Computed values

amorphous In-Ga-Zn oxide (In:Ga:Zn = 2:1:2), O atom (bonded to 2 In and 1 Ga; 3.36 Å from the defect) at an O vacancy (charge 0; the missing O was bonded to 1 In, 1 Ga and 1 Zn; nearest metals Ga at 1.6 Å, Zn at 1.6 Å, In at 2.0 Å, In at 3.5 Å and Ga at 3.6 Å)
functional: LAK on r²SCAN geometries
remark: such values missed their lab check; a learned potential made the glass
¹⁷O quadrupolar coupling constant C_Q: 4.91 MHz

reduced-density amorphous InGaZnO4 (ρ = 5.24 g cm⁻³), O atom (bonded to 2 In, 1 Ga and 1 Zn; to 2 In and 1 Ga without the defect; 3.43 Å from the defect) at an O vacancy holding two H (charge +2; as one H on metal and a hydroxyl; the missing O was bonded to 2 Ga and 1 Zn; nearest metals Ga at 1.7 Å, Ga at 1.9 Å, In at 4.0 Å, Ga at 4.0 Å and Zn at 4.2 Å)
functional: HSE06 on r²SCAN geometries
remark: such values missed their lab check; a learned potential made the glass
¹⁷O quadrupolar coupling constant C_Q: -2.70 MHz

amorphous phase of In-Ga-Zn-O with 5:1:3 cation stoichiometry, O atom (bonded to 2 In and 2 Zn; 3.36 Å from the defect) at an O vacancy holding one H (charge +1; as H on metal; the missing O was bonded to 3 In and 1 Zn; nearest metals Zn at 1.6 Å, In at 2.1 Å, In at 2.6 Å, Zn at 3.0 Å and In at 3.0 Å)
functional: r2SCAN meta-GGA
remark: such values missed their lab check; a learned potential made the glass
¹⁷O quadrupolar coupling constant C_Q: 1.36 MHz
quadrupolar asymmetry parameter η_Q: 0.44

amorphous In-Ga-Zn oxide (In:Ga:Zn = 3:1:1), O atom (bonded to 2 In and 1 Zn at 1.96 to 2.23 Å), defect-free, quenched sample 3
functional: r²SCAN with semicore states
remark: such values missed their lab check; a learned potential made the glass; the sign means little, as η is near 1
¹⁷O quadrupolar coupling constant C_Q: 4.99 MHz

amorphous In-Ga-Zn oxide (In:Ga:Zn = 1:4:1), O atom (bonded to 1 In and 2 Ga; 3.64 Å from the defect) at interstitial H (charge +1; as a hydroxyl; nearest metals Ga at 2.4 Å, Ga at 2.6 Å, In at 2.6 Å, Ga at 2.8 Å and Ga at 2.9 Å)
functional: LAK on r²SCAN geometries
remark: such values missed their lab check; a learned potential made the glass; includes a lasting rearrangement of the glass
¹⁷O quadrupolar coupling constant C_Q: 6.48 MHz

amorphous phase of In-Ga-Zn-O with 2:1:1 cation stoichiometry, O atom (bonded to 1 In and 3 Zn; 3.90 Å from the defect) at an O vacancy (charge +2; the missing O was bonded to 1 In, 1 Ga and 2 Zn; nearest metals Zn at 1.9 Å, Ga at 2.0 Å, In at 2.0 Å, Zn at 2.7 Å and Zn at 3.7 Å)
functional: r2SCAN meta-GGA
remark: such values missed their lab check; a learned potential made the glass; includes a lasting rearrangement of the glass
¹⁷O quadrupolar coupling constant C_Q: -2.01 MHz
quadrupolar asymmetry parameter η_Q: 0.75

amorphous phase of In-Ga-Zn-O with 1:1:4 cation stoichiometry, O atom (bonded to 1 In and 3 Zn; 2.68 Å from the defect) at interstitial H (charge +1; as a hydroxyl; nearest metals Zn at 2.5 Å, Zn at 2.5 Å, In at 2.6 Å, Zn at 2.7 Å and In at 2.7 Å)
functional: HSE06 on r²SCAN geometries
remark: such values missed their lab check; a learned potential made the glass; includes a lasting rearrangement of the glass
¹⁷O quadrupolar coupling constant C_Q: 2.25 MHz

In-Zn-O in the amorphous phase (In:Zn at. ratio 1:1), O atom (bonded to 1 In and 2 Zn; 3.92 Å from the defect) at interstitial H (charge +1; as a hydroxyl; nearest metals In at 2.5 Å, In at 2.7 Å, In at 2.7 Å, Zn at 2.8 Å and Zn at 2.9 Å)
functional: LAK on r²SCAN geometries
remark: such values missed their lab check; a learned potential made the glass; includes a lasting rearrangement of the glass
¹⁷O quadrupolar coupling constant C_Q: 3.82 MHz

amorphous In-Ga-Zn oxide (In:Ga:Zn = 4:1:1), O atom (bonded to 3 In and 1 Ga; 3.14 Å from the defect) at interstitial H (charge -1; as a hydroxyl; nearest metals In at 2.4 Å, In at 2.5 Å, In at 2.8 Å, In at 2.9 Å and In at 2.9 Å)
functional: r2SCAN meta-GGA
remark: such values missed their lab check; a learned potential made the glass; it may ionize in a larger cell; metals trap two of the electrons, and in HSE06 such forms are almost never as stable as charge +1; includes a lasting rearrangement of the glass
¹⁷O quadrupolar coupling constant C_Q: 2.70 MHz
quadrupolar asymmetry parameter η_Q: 0.52

amorphous In-Ga-Zn oxide (In:Ga:Zn = 1:3:6), O atom (bonded to 1 In, 1 Ga and 1 Zn at 1.83 to 2.11 Å), defect-free, quenched sample 3
functional: LAK on r²SCAN geometries
remark: such values missed their lab check; a learned potential made the glass
¹⁷O quadrupolar coupling constant C_Q: 4.73 MHz

In-Zn-O in the amorphous phase (In:Zn at. ratio 2:1), O atom (bonded to 3 In and 2 Zn at 2.11 to 2.32 Å), defect-free, melt-quenched sample 1
functional: HSE06 on r²SCAN geometries
remark: such values missed their lab check; a learned potential made the glass; the sign means little, as η is near 1
¹⁷O quadrupolar coupling constant C_Q: 2.12 MHz

amorphous phase of In-Ga-Zn-O with 4:2:3 cation stoichiometry, O atom (bonded to 1 In and 3 Zn; 2.95 Å from the defect) at interstitial H (charge +1; as a hydroxyl; nearest metals Zn at 2.3 Å, Zn at 2.6 Å, Zn at 2.7 Å, In at 2.8 Å and In at 2.8 Å)
functional: r2SCAN meta-GGA
remark: such values missed their lab check; a learned potential made the glass
¹⁷O quadrupolar coupling constant C_Q: -3.14 MHz
quadrupolar asymmetry parameter η_Q: 0.22

amorphous phase of In-Ga-Zn-O with 3:1:2 cation stoichiometry, O atom (bonded to 3 In and 1 Ga at 2.10 to 2.36 Å), defect-free, melt-quenched sample 4
functional: LAK on r²SCAN geometries
remark: such values missed their lab check; a learned potential made the glass
¹⁷O quadrupolar coupling constant C_Q: -3.14 MHz

amorphous phase of In-Ga-Zn-O with 1:2:1 cation stoichiometry, O atom (neighbours Ga at 1.87 Å (which has 5 O), Zn at 1.92 Å (4 O), In at 2.04 Å (5 O); 2.71 Å from the defect) at an O vacancy (charge 0; the missing O was bonded to 1 In and 2 Ga; nearest metals In at 1.6 Å, Ga at 1.7 Å, Ga at 2.1 Å, Ga at 3.5 Å and Ga at 3.7 Å)
functional: LAK on r²SCAN geometries
remark: such values missed their lab check; a learned potential made the glass
¹⁷O quadrupolar coupling constant C_Q: 4.90 MHz
quadrupolar asymmetry parameter η_Q: 0.63

Ga-Zn-O in the amorphous phase (Ga:Zn at. ratio 2:1), O atom (bonded to 2 Ga and 2 Zn; 2.88 Å from the defect) at an O vacancy holding one H (charge +1; as H on metal; the missing O was bonded to 2 Ga and 1 Zn; nearest metals Ga at 1.8 Å, Zn at 2.0 Å, Ga at 2.5 Å, Zn at 3.1 Å and Ga at 3.3 Å)
functional: r2SCAN meta-GGA
remark: such values missed their lab check; a learned potential made the glass
¹⁷O quadrupolar coupling constant C_Q: 4.34 MHz
quadrupolar asymmetry parameter η_Q: 0.13

amorphous Ga2O3, O atom (bonded to 3 Ga; 3.53 Å from the defect) at an O vacancy (charge 0; the missing O was bonded to 3 Ga; nearest metals Ga at 1.5 Å, Ga at 1.6 Å, Ga at 2.5 Å, Ga at 3.3 Å and Ga at 3.3 Å)
functional: HSE06 on r²SCAN geometries
remark: such values missed their lab check; a learned potential made the glass
¹⁷O quadrupolar coupling constant C_Q: -5.38 MHz